{"formula": "PbNbCSn", "sg": "P3m1", "case": "pressure: 3 GPa", "xc": "DFT (PBE)", "DOS within ~0.2 eV of EF [states/eV per atom]": 0.664, "mean carrier speed at the Fermi energy [10⁵ m/s]": 3.765}
{"formula": "Zn4P2S", "sg": "P4/mmm", "xc": "MACE-MPA-0 (machine-learned potential)", "volume [Å³/atom]": 18.2}
{"formula": "AgBiPCl", "case": "sheet, +2% in-plane biaxial strain", "xc": "HSEsol", "calculated energy band gap [eV]": 1.26}
{"formula": "NaLiNb2O6", "sg": "R3", "case": "-2.4% biaxial strain in the (0001) plane", "xc": "DFT (PBEsol)", "a-axis length [Å]": 5.207, "lattice constant c [Å]": 14.02, "ρ_calc [g cm⁻³]": 4.716, "average nearest-neighbor distance [Å]": 1.938, "shortest bond length from Nb to its first coordination sphere [Å]": 1.874, "maximum distance from Nb to its first-shell neighbors [Å]": 2.105}